Simulation summary

formula, space group, functional, remark, relative energy E_rel (reference: R-3m structure) [meV per atom]
tetragonal Ba2STe, "P4/mmm, #123", AM05, -, 57.14
SrCaO2, P4/mmm, WC, doubtful: it includes the strain energy of another functional's geometry, 24.14
rhombohedral ScAuS2, "R3m, #160", WC, doubtful: it includes the strain energy of another functional's geometry, 88.72
trigonal silver aluminum sulfide (AgAlS2), "P3m1, #156", RPA@r2SCAN, -, 14.58
rhombohedral silicon phosphide (SiP), "R3m, #160", LDA, -, -1.52
1T-zirconium diselenide, -, r2SCAN+D3(BJ), -, -10.01
2H-copper gallium oxide, "P6_3/mmc, #194", RPA@r2SCAN, -, 6.95
rhombohedral MgCdO2, "R3m, #160", r2SCAN, -, 96.64
rhombohedral Ba2SeTe, "R3m, #160", PBEsol+D3, -, 74.88
hexagonal boron monoselenide (BSe), "P6_3/mmc, #194", HSE06, doubtful: it includes the strain energy of another functional's geometry, 1357